DFT results

Crystal & Symmetry & System & Method & Remark & Result \\
\hline
amorphous indium gallium zinc oxide with an atomic ratio of In:Ga:Zn = 2:1:3 & - & 11 non-hydroxyl O atoms (those within 4 Å of the defect) at interstitial H (charge -1; as a hydroxyl; nearest metals Ga at 2.3 Å, In at 2.7 Å, Zn at 2.7 Å, In at 2.9 Å and In at 3.0 Å) & r2SCAN & not checked against measurements; a learned potential made the glass; the structure isn't a minimum in HSE06; it may ionize in a larger cell; metals trap two of the electrons, and in HSE06 such forms are almost never as stable as charge +1; without the cell's charged background, about 0.2 eV higher per unit of positive charge & site-averaged initial-state O 1s CLBE shift relative to the same sites without the defect -0.04 eV \\
reaction Al(N(CH$_{3}$)$_{2}$)2* + CuCl* → Al(N(CH$_{3}$)$_{2}$)2Cl* + Cu* on Al/Cu-terminated θ-CuAl$_{2}$(101) & - & - & harmonic transition-state theory on rev-vdW-DF2 & this method missed its lab check on barriers & log10 of the forward rate constant in s⁻¹ at 200 °C, per site at unit coverages 12.2; log10 of the forward rate constant in s⁻¹ at 300 °C, per site at unit coverages 12.5; log10 of the forward rate constant in s⁻¹ at 400 °C, per site at unit coverages 12.7; log10 of the reverse rate coefficient in s⁻¹ per surface site at 300 °C, for unit coverages of the reacting species 7.7 \\
Al(CH$_{3}$)$_{2}$Cl on Cp-covered NiAl(110) (mixed Al/Ni termination, initially 3.7 Cp ligands per nm²) & - & slab cell with a surface area of 1.64 nm² & r2SCAN+rVV10//rev-vdW-DF2 & the same calculation in rev-vdW-DF2 missed its lab check on clean surfaces & adsorption energy E$_{ads}$ (negative = bound) -0.81 eV \\
ceria (CeO$_{2}$) & Fm-3m, cubic & scandium substituting for cerium, net magnetization 1 μB (q = 0), 0 μB (q = -1) & HSE06 & such energies were too low in their lab check & E$_{em}$^vert (e⁻ capture, initial q = 0) 1.30 eV; vertical photoionization energy for hole emission from charge state 0 2.33 eV \\
interstitial O near the interface of monoclinic HfO2(001) on amorphous SiO2 & - & 5.4 Å into the amorphous SiO2 from interface 2, bonded to 2 Si at charge 0, bonded to 2 Si at charge -2 & TASK & one site in one model; the defect moves or rebonds away from this site; not converged with the cell's size; the same calculation in HSE06 missed its lab check & defect effective U parameter centered on charge state -1 -0.31 eV \\
lone Nb adatom at a square-microfaceted A step on Ru(0001) & - & - & transition-state theory on r2SCAN+rVV10 with PBEsol's prefactor & this method missed its lab check on barriers; the slab's magnetism may be an artefact; the prefactor is assumed, and may be tenfold off & single-path rate of adatom descent at the step via atomic exchange at 25 °C 7.3e+07 s⁻¹; single-path rate of adatom descent at the step via atomic exchange at 100 °C 6e+08 s⁻¹; single-path rate of adatom descent at the step via atomic exchange at 250 °C 6.7e+09 s⁻¹; single-path rate of adatom descent at the step via atomic exchange at 400 °C 2.6e+10 s⁻¹ \\
O vacancy near the interface of SiO$_{2}$ on both polar faces of 4H-SiC & - & 3.5 Å into the amorphous SiO2 from interface 1, the Si face, (0001), of 4H-SiC against SiO2, total charge 0, reaction: Si-Si + a free H atom → Si• + H-Si, or a bridge of H & r2SCAN + transition-state theory with a kT/h prefactor & one path at one site in one model; the products have a lower arrangement; not checked against measurements & log10 of the ZPE-corrected reverse rate constant in s⁻¹ at 125 °C -10.7; log10 of the ZPE-corrected reverse rate constant in s⁻¹ at 400 °C -0.8 \\
a shorted capacitor of wurtzite Al0.67Sc0.33N (0001) between Pd(110) electrodes & - & 8 cation planes thick, ordered alloy with zigzag chains of the rarer cation, fcc Pd strained to fit the film, abrupt single-domain model & TASK on r2SCAN+rVV10 geometries & the same calculation in r2SCAN+rVV10 missed its lab check; the electrode is strained by up to 5.6%; an electrode reconstructed; includes any change in the interface's bonding & electron barrier change ΔΦ$_{n}$ upon polarization switching (away from the electrode minus toward it) 0.88 eV \\
the aqueous cleavage of the Si-Cl bond of Si(SiH3)3-Cl (a cluster model of silicon after a halogen's etch) by OH⁻ & - & 1 further explicit water, etchant at 1 mol/L, direct path with no adduct & ωB97M-V/SMD//B3LYP-D4 & this method missed its lab check; no saddle was found, so a constrained structure stands in for it; with so few waters the separated reactants lie too high, so the etchant seems too reactive & ΔE$_{el}$ of the TS relative to the separated reactants, concerted Si-O formation, Si-Cl breaking and H transfer -19.9 kJ/mol \\
hydroxylated monoclinic ZrO2(001), with 7.5 bridging OH per nm² & - & band of the bend of OH bonded to two Zr (the 2nd highest in wavenumber of 3 such; 3 modes per cell) at the reacting site before the step O-H* + MoO2Cl2 → O-MoO2Cl* + HCl, 1.1 nm² cell & r2SCAN+rVV10 & such values missed their lab check in r2SCAN+rVV10 & lowest harmonic normal-mode frequency within the band 693 cm-1; position of the band's highest-lying mode in the harmonic approximation 705 cm-1 \\
the reactant complex of the gas-phase protolysis NiCp2 + CH3C(O)OH → Ni(CH3C(O)O)Cp + CpH & - & triplet & PBE0-D3(BJ)//ωB97X-D3(BJ) & not checked against measurements & enthalpy relative to the separated reactants at 298 K -17.9 kJ/mol \\
amorphous indium gallium oxide with an atomic In:Ga ratio of 1:2 & - & O atom (neighbours Ga at 1.83 Å (which has 4 O), In at 2.12 Å (5 O), In at 2.26 Å (6 O)), quenched structure 5, no defects & HSE06 ΔSCF on r2SCAN geometries & not checked against measurements; a learned potential made the glass & O 1s binding energy relative to the average for oxygen in the defect-free film 0.28 eV \\